Computed values

crystal & case & functional & remark & result \\
\hline
bare TiN(100) surface & reaction Mo(CO)6 → Mo(CO)5* + CO* at a full inhibitor layer of butyltrihydroxysilane (bound by Si(nBu)(OH)3 → SiC4H11O3* + ½ H2; 5.6 per nm²), 1.78 nm² supercell, gas pressure 10 Pa & transition-state theory on optB88-vdW//r²SCAN+rVV10 & not checked against measurements; a structure isn't fully relaxed; a surface atom is drawn up, over an unknown barrier; from a constrained structure, not a true saddle; its electronic state is in doubt; with estimated vibrations & base-10 logarithm of the unimolecular rate constant from the adsorbed state in s⁻¹ at 250 °C -84.1 \\
amorphous HfO2 with 6.7 OH per nm² & reaction [CHO2]* + HfCl4 → Cl* + [CHO2]HfCl3* at a full inhibitor layer of HCOOH (bound by HCOOH + OH* → CHO2* + H2O; 6.7 per nm²), 1.19 nm² cell & rev-vdW-DF2//r²SCAN+rVV10 & not checked against measurements; in the adsorbed product the ligand only bridges to the surface; one patch of a glass that a learned potential made & reaction energy from the separated reactants to the adsorbed products -0.92 eV \\
(2×2) oxygen-covered Ru(0001) surface (¼ ML in threefold hcp sites) & reaction HfCl4 → HfCl3* + Cl* at a full inhibitor layer of (dimethylamino)trimethylsilane (bound by SiMe3(NMe2) → SiC3H9* + C2H6N*; 1.1 per nm²), 1.76 nm² supercell, gas pressure 10 Pa & transition-state theory on rev-vdW-DF2//r²SCAN+rVV10 & not checked against measurements; with estimated vibrations & Arrhenius activation energy of the reaction from the adsorbed state at 250 °C 0.30 eV; base-10 logarithm of the unimolecular rate constant from the adsorbed state in s⁻¹ at 250 °C 10.2; decadic logarithm of the reverse reaction rate constant, k in s⁻¹, at 250 °C 12.4; log₁₀ of the forward reaction rate per surface site (s⁻¹) at 250 °C, back reaction ignored 4.1 \\
clean (110) facet of W & reaction Hf(OiPr)4 → C12H27HfO4* + H* (by C-H scission; Hf(OiPr)4 = tetraisopropoxohafnium) at a full inhibitor layer of aniline (bound by aniline → C6H6N* + ½ H2; 2.7 per nm²), 1.48 nm² supercell & r²SCAN+rVV10 & not checked against measurements & ETS relative to the separated reactants -0.02 eV; Ea from the adsorbed state 1.36 eV; change in transition-state energy on inhibition, inhibited minus uninhibited, most favourable site on each surface 3.34 eV; reaction energy from the separated reactants to the adsorbed products -1.02 eV \\
Cu2O(100) with 5.6 bridging OH per nm² (a model of copper's native oxide), carrying the product of O-H* + MoO2(acac)2 → O-MoO2(acac)* + Hacac & reaction MoO2(acac)* + H2 → MoHO(OH)(acac)*, 1.43 nm² cell & r²SCAN+rVV10 & the precursor's own reaction is doubtful & transition-state Bader charge of the reacting Mo atom 2.60 e; transition-state Bader charge of the reacting O atom -0.98 e \\
amorphous SiO2 with 4.1 OH per nm², carrying the product of O-H* + CoCp2 → O-Co(C5H5)* + CpH & H2 adsorbed, 1.45 nm² cell & r²SCAN+rVV10 & not checked against measurements; one patch of a glass that a learned potential made; the precursor's own reaction is doubtful; the slab has a lower form & energy of molecular adsorption, with negative values meaning bound -0.51 eV \\
clean (110) facet of Ta & full inhibitor layer of butanethiol (bound by BuSH → C4H9S* + ½ H2), surface cell area 1.23 nm², 5.7 molecules nm⁻² & RPBE//r²SCAN+rVV10 & r2SCAN+rVV10 missed its lab check on layers' densities and losses & layer-averaged reaction energy per molecule -1.36 eV \\
clean (110) facet of Cu & reaction HfCl4 → HfCl3* + Cl* at a full inhibitor layer of (dimethylamino)trimethylsilane (bound by SiMe3(NMe2) → SiC5H14N* + ½ H2; 1.9 per nm²), 1.08 nm² supercell, gas pressure 10 Pa & transition-state theory on rev-vdW-DF2//r²SCAN+rVV10 & not checked against measurements; a product has no bond to the surface, and might desorb; from a constrained structure, not a true saddle; the inhibitors move aside, over an unknown barrier; the product can fall back, so it assumes a further step that takes 1 s; with estimated vibrations & common logarithm of the net per-site reaction rate in s⁻¹ at 150 °C, competition from other reactions ignored -4.6; common logarithm of the net per-site reaction rate in s⁻¹ at 250 °C, competition from other reactions ignored -6.1; common logarithm of the net per-site reaction rate in s⁻¹ at 350 °C, competition from other reactions ignored -7.1 \\